Simulation summary

- low-density non-crystalline InGaZnO4 (mass density 5.53 g/cm³), O atom (bonded to 1 Ga and 2 Zn at 1.82 to 1.98 Å), defect-free, melt-quenched sample 7: r²SCAN with semicore states (remark: such values missed their lab check; a learned potential made the glass) ¹⁷O QCC (C_Q) 5.62 MHz